Relaxed structures from a DFT study of these cases:
- an inhibitor layer of aniline (bound by aniline → C6H6N* + ½ H2) on bare Ta(110)
- a full inhibitor layer of aniline (bound by aniline → C6H6N* + ½ H2) on bare Ta(110)

They can include metastable forms and reference structures, such as a clean host or a free molecule. Learned potentials proposed many of the starting structures, and made any amorphous part.

A slab (C12H12N2Ta64), relaxed in r2SCAN+rVV10 with the first 32 atoms held:
90
Lattice="11.4097 0 0 -3.8032 10.7572 0 0 0 27.5" pbc="T T F"
Ta 0.951 1.345 6
Ta 3.803 1.345 6
Ta 6.656 1.345 6
Ta 9.508 1.345 6
Ta 0 4.034 6
Ta 2.852 4.034 6
Ta 5.705 4.034 6
Ta 8.557 4.034 6
Ta -0.951 6.723 6
Ta 1.902 6.723 6
Ta 4.754 6.723 6
Ta 7.606 6.723 6
Ta -1.902 9.412 6
Ta 0.951 9.412 6
Ta 3.803 9.412 6
Ta 6.656 9.412 6
Ta 0 0 8.329
Ta 2.852 0 8.329
Ta 5.705 0 8.329
Ta 8.557 0 8.329
Ta -0.951 2.689 8.329
Ta 1.902 2.689 8.329
Ta 4.754 2.689 8.329
Ta 7.606 2.689 8.329
Ta -1.902 5.379 8.329
Ta 0.951 5.379 8.329
Ta 3.803 5.379 8.329
Ta 6.656 5.379 8.329
Ta -2.852 8.068 8.329
Ta 0 8.068 8.329
Ta 2.852 8.068 8.329
Ta 5.705 8.068 8.329
Ta 0.981 1.391 10.593
Ta 9.499 1.366 10.647
Ta 2.866 4.008 10.626
Ta 5.707 4.01 10.635
Ta -0.014 4.058 10.625
Ta 8.554 4.058 10.635
Ta 1.872 6.677 10.595
Ta 4.764 6.702 10.646
Ta 3.811 9.443 10.648
Ta 6.649 9.382 10.647
Ta 3.81 1.311 10.66
Ta 6.637 1.329 10.67
Ta 7.625 6.739 10.67
Ta -0.957 6.756 10.659
Ta -1.891 9.436 10.68
Ta 0.941 9.39 10.68
Ta 11.319 0.134 12.775
Ta 2.943 7.935 12.776
Ta 4.754 2.608 12.866
Ta 1.945 2.705 12.923
Ta 7.58 2.739 12.861
Ta 10.397 2.815 12.909
Ta 3.864 5.253 12.908
Ta 6.683 5.327 12.861
Ta 0.906 5.36 12.922
Ta -1.9 5.462 12.864
Ta 8.527 0.065 13.01
Ta 5.735 8.005 13.008
Ta -2.81 8.198 13.042
Ta 1.859 10.629 13.043
Ta 2.798 0.005 13.18
Ta 0.056 8.063 13.179
C -0.031 1.32 14.693
C 2.892 6.75 14.693
N 7.134 8.306 14.674
N 3.325 10.521 14.675
C 10.675 0.02 14.842
C 1.461 1.322 14.808
C 1.4 6.747 14.802
C 3.593 8.051 14.842
C 2.709 9.24 14.787
C 7.752 9.586 14.786
H -0.56 2.183 15.143
H 3.42 5.887 15.143
H 1.871 2.291 15.168
H 0.99 5.774 15.158
C 1.311 9.173 15.23
C -2.258 9.649 15.228
C 2.17 0.173 15.347
C 0.687 7.891 15.345
H 4.503 8.109 15.441
H 5.961 10.721 15.44
H 6.965 0.38 15.466
H 7.298 7.691 15.465
H -1.86 8.823 15.807
H 0.911 9.999 15.81
H 2.985 0.325 16.044
H -0.129 7.735 16.04
